With HSE, we obtain for Li5CuO2S [P4/mmm, tetragonal] a computed band gap of 3.67 eV.